DFT results

| Crystal | Symmetry | Case | Functional | Remark | Result |
|---|---|---|---|---|---|
| gas-phase reaction Te(NMe2)2 → TeH(NMe2) + MeN=CH2 | - | - | transition-state theory on CCSD(T)//PBE0-D3(BJ) | not checked against measurements | log10 of the high-pressure rate constant in s⁻¹ (200 °C) -7.0; log10 of the high-pressure rate constant in s⁻¹ (300 °C) -3.3; log10 of the high-pressure rate constant in s⁻¹ (400 °C) -0.7 |
| rutile TiO2 | - | (001) film strained 25% of the way to the lattice of SnO2, space group I212121, the ideal rutile cell's axes a ≤ b | PBEsol on r²SCAN+rVV10 geometries | this method missed its lab check; its symmetry isn't settled | optical permittivity along a 7.21; optical permittivity along b 7.21; optical permittivity along c 8.83 |
| isolated Ru atom dissolved in a-SiOC (9% C, no H) | - | total cell charge +2, mean over cells of the lowest-energy site | r2SCAN | the glass is a bond-switching model | Bader charge of Ru 0.45 e; net spin moment 1.3 μB |
| a-InGaZnO (In:Ga:Zn = 3:1:1) | - | In atom (neighbours O at 2.05, 2.09, 2.23, 2.23, 2.27 and 2.47 Å; nearest metal Ga at 3.23 Å), pristine, quenched model 4 | r2SCAN | not checked against measurements; a learned potential made the glass | initial-state In 1s binding-energy shift (relative to its element's mean in the defect-free film) -0.03 eV |
| Li2AuGa | F-43m | r2SCAN-relaxed structure | LAK + Boltzmann transport with a constant mean free path | not checked against measurements | transverse orbital magnetoresistance Δρ/ρ (averaged over three axes, with field times mean free path at 100 T nm) 0.37 %; transverse orbital magnetoresistance Δρ/ρ (averaged over three axes, with field times mean free path at 1000 T nm) 15 %; longitudinal orbital magnetoresistance Δρ/ρ (averaged over three axes, with field times mean free path at 100 T nm) 0.29 %; longitudinal orbital magnetoresistance Δρ/ρ (averaged over three axes, with field times mean free path at 1000 T nm) 9.0 % |
| Ta(NH2)F2* isomerization to Ta(HF)(NH)F* on ε-TaN(10-11) (N termination) | - | - | r²SCAN+rVV10//rev-vdW-DF2 | the same calculation in rev-vdW-DF2 missed its lab check | activation barrier from the adsorbed reactant 2.31 eV |
| atomic S on the Rh(111) surface | - | 1.8 S atoms/nm², most stable site | rev-vdW-DF2 | - | vibrational frequency of S in the fixed host (lowest of three modes) 232 cm⁻¹; vibrational frequency of S in the fixed host (middle of three modes) 237 cm⁻¹; vibrational frequency of S in the fixed host (highest of three modes) 347 cm⁻¹ |
| Ti substituting for Al at the Σ3 (111)[1-10] symmetric tilt grain boundary in RhAl with the CsCl structure | - | 1 solute atom per 0.61 nm² | PBEsol | not checked against measurements | segregation energy from a substitutional site in bulk RhAl (negative if bound) (most stable site) -0.17 eV |
| AlAs | F-43m | sheared along [1-10] on (111), cell otherwise free to relax | r2SCAN | this method missed its lab check | ideal shear strength (first peak of the true stress) 7.64 GPa; ratio of the ideal strength to the shear modulus 0.209 |
| vanadium film strained to the in-plane lattice constant of fcc Co(111) | - | - | PBEsol | the same calculation in r2SCAN+rVV10 missed its lab check on wetting; a layer relaxed to another structure in this method | energy per atom to bury the first monolayer under the substrate's top layer -0.35 eV |
| (001)-oriented polar orthorhombic Hf0.5Zr0.5O2 (space group Pca2_1) between short-circuited (110)-oriented tungsten electrodes | - | 8 cation planes thick, ordered alloy, bcc W strained to fit the film, abrupt single-domain model, polarization counted from cubic fluorite, with 1/2 O removed and 1/2 F added for each outermost cation at its top interface, at the top electrode | PBEsol on r²SCAN+rVV10 geometries | the same calculation in r2SCAN+rVV10 missed its lab check; includes any change in the interface's bonding | change in the electron barrier on polarization switching (pointing away from the electrode minus toward it) -0.33 eV |
| CH-covered Ru(10-15) | - | simulation cell of 1.35 nm² in the surface plane | rev-vdW-DF2 | - | mean formation energy per adsorbate (0.7 per nm², against CH4(g) and H2(g)) 0.40 eV; mean formation energy per adsorbate (3.0 per nm², against CH4(g) and H2(g)) 0.38 eV; mean formation energy per adsorbate (5.9 per nm², against CH4(g) and H2(g)) 0.54 eV; mean formation energy per adsorbate (8.9 per nm², against CH4(g) and H2(g)) 0.65 eV; mean formation energy per adsorbate (11.8 per nm², against CH4(g) and H2(g)) 0.70 eV; mean formation energy per adsorbate (12.6 per nm², against CH4(g) and H2(g)) 0.81 eV |
| WCl5 adsorbed on the α-cristobalite SiO2 (101) surface (4.9 single silanols nm⁻²) | - | 0.61 intact molecules per nm² | rev-vdW-DF2//r²SCAN+rVV10 | the same calculation in r2SCAN+rVV10 missed its lab check | adsorption energy (negative if bound) -0.88 eV |
| β-Si3N4(0001) surface with 6.0 NH2/nm² and 6.0 NH/nm² | - | reaction N-BCl2* + NH3 → N-BCl(NH2)* + HCl (co-reactant's ligand exchange; following N-H* + BCl3 → N-BCl2* + HCl; the grafted B is bonded to one NH of the surface), 1.50 nm² slab cell | rev-vdW-DF2//r²SCAN+rVV10 | not checked against measurements | adsorption energy before reaction (negative if bound) -0.81 eV; reaction energy (from the separated reactants to the separated products) -0.04 eV; reaction energy (from the separated reactants to the adsorbed products, before desorption) -1.13 eV; desorption energy of the gaseous product 1.09 eV |
| cleavage of the Si–N bond of the silicon nitride cluster model Si(NH2)3-NHSiH3 by HCl in aqueous solution | - | with 3 additional explicit waters, etchant as a preformed complex at 1 M, direct adduct-free alternative to the lowest pathway located | ωB97M-V/C-PCM//B3LYP-D4 | this method missed its lab check; ωB97M-V's Si-N barriers are far below those from measured etch rates | Gibbs energy barrier at 25 °C (largest rise from the reactants or any minimum reached first) 146.1 kJ/mol |
| isolated neutral Rb–Sb atom pair | - | lowest-energy state found, ratio of the interatomic potential to the unscreened nuclear repulsion | scalar-relativistic r²SCAN | not checked against measurements | screening function (1.3 Å apart) 0.00361; screening function (1.4 Å apart) 0.00270; screening function (1.5 Å apart) 0.00201; screening function (1.6 Å apart) 0.00149; screening function (1.8 Å apart) 0.000815; screening function (2 Å apart) 0.000444 |
| Rh adatom on Rh-terminated Pnma Rh2Si(100) | - | bulk-truncated surface, most stable termination | PBEsol | the same calculation in r2SCAN missed its lab check on pure metals' adatoms; a lower path may exist | migration barrier (across [010]) 1.80 eV; activation energy of diffusion, formation plus migration (across [010], stoichiometric crystal at 300 °C) 2.36 eV |
| wurtzite GaN | P63mc | Mn on Ga's site, charge -1, spin 5/2, about C3v symmetry, nucleus: Ga with 4 N at 1.91 to 1.97 Å, 3.18 Å from the atom with the most spin, mean of 3 alike | PBEsol on HSE06 geometries | the isotropic part lacks core polarization | isotropic ⁶⁹Ga hyperfine coupling a 10.5 MHz; axial ⁶⁹Ga hyperfine coupling b (A∥ = a + 2b) 0.64 MHz |
| dangling bond on an N atom bonded to two Si and one Ga, near Si3N4/polar-GaN interfaces | - | 1.3 Å into the amorphous Si3N4 from interface 1, the Ga face, (0001), of GaN against Si3N4, total charge 0, reaction: N-H + H′2 → N-H′ + HH′ | r²SCAN+rVV10 | one path at one site in one model; an end point may not be fully relaxed; more than one step, with one saddle converged; not checked against measurements | energy of the transition state relative to the neutral passivated site alone and H2 in the gas 2.25 eV |
| [In(CN)(H2O)6]²⁺ complex in water | - | pentagonal bipyramidal, singlet, ligand bound by 1 C; ligand, in any protonation state: cyanide | ωB97M-V/SMD//B3LYP-D4 with no outer waters | - | Wiberg bond order from In to the ligand's C 0.65; lowest Wiberg bond order from In to water 0.24; highest Wiberg bond order from In to water 0.32 |
| freestanding (210)-oriented antipolar Pbca Hf0.5Zr0.5O2 thin film with a thickness of 8 cation layers | - | indices defined for lattice constants 10.0, 5.2, 5.1 Å, hafnium and zirconium occupying alternate planes, nothing adsorbed | r²SCAN+rVV10 | not checked against measurements | mean bond length in cation layer 7 (counted from the face with the higher vacuum level) 2.137 Å; mean bond length in cation layer 8 (counted from the face with the higher vacuum level) 2.069 Å |
| the reaction TiBr4* → TiBr3* + Br* on Al-terminated Al3Ti(110) | - | - | harmonic transition-state theory on optB88-vdW//rev-vdW-DF2 | the same calculation in rev-vdW-DF2 missed its lab check on barriers; no saddle was found on the path | log10 of the reaction probability per collision from the gas (300 °C) 0.0 |
| a-InGaZnO (In:Ga:Zn = 2:1:1) | - | Ga atom (bonded to 4 O; 2.66 Å from the defect) at interstitial H (charge -1; as a hydroxyl; nearest metals Ga at 2.4 Å, Ga at 2.7 Å, In at 2.7 Å, Ga at 2.8 Å and Ga at 3.1 Å) | HSE06 on r²SCAN geometries | such values missed their lab check; a learned potential made the glass; the structure isn't a minimum in HSE06; it may ionize in a larger cell; metals trap two of the electrons, and in HSE06 such forms are almost never as stable as charge +1 | quadrupole coupling C_Q of ⁷¹Ga 8.6 MHz |
| SiH2Br* → SiH2* + Br* on the Si-terminated tetragonal WSi2(112) surface | - | - | RPBE//rev-vdW-DF2 | not checked against measurements | reaction energy (each species adsorbed separately) -0.42 eV |